DFT results

Compound & Space group & System & Functional & Cleaving energy [J m⁻²] \\
\hline
HfTiSe3Te & Pm & nanosheet, 1 layer & rVV10 & 0.40 \\
Ta3TeI7 & P6_3mc & nanosheet, 1 layer & r²SCAN+D3(BJ)+SOC & 0.30 \\
GeSSe & Pmm2 & nanosheet, 2 layers & HSE06+D3 & 0.19 \\
CoPtSe4 & P2/m & nanosheet, 2 layers & LDA & 0.76 \\
TlI-type thallium(I) bromide & - & nanosheet, 4 layers & rev-vdW-DF2 & 0.32 \\
Sn3Ge2S5Se5 & Cm & nanosheet, 1 layer & SevenNet-l3i5+D3(BJ) (machine-learned potential) & 0.33 \\
lithium hafnium chloride & R-3 & nanosheet, 3 layers & HSE06+D3 & 0.16 \\
Sb2STe2 & P2/m & sheet, 3 layers & HSE06+D3 & 0.25 \\
ordered Hf0.5Ti0.5S2 & C2/m & nanosheet, 2 layers & PET-MAD-S 1.6+D3(BJ) (machine-learned potential) & 0.43 \\
ScBr2I & C2/m & nanosheet, 1 layer & rVV10 & 0.25 \\
Hf2Sn3Se10 & C2/m & sheet, 2 layers & r²SCAN+D3(BJ) & 0.32 \\
TaW2S3Se3 & Cm & nanosheet, 2 layers & r²SCAN+D3(BJ) & 0.52 \\
Sb3AsS6 & Pmc2_1 & nanosheet, 2 layers & r²SCAN+D3(BJ) & 0.48 \\
MgSnGe2O6 & R3 & nanosheet, 1 layer & r²SCAN+rVV10 & 0.16 \\
HfZr3S8 & P2/m & sheet, 2 layers & rVV10 & 0.41 \\
HfTaS2Se2 & P2/m & nanosheet, 1 layer & r²SCAN+D3(BJ) & 0.40 \\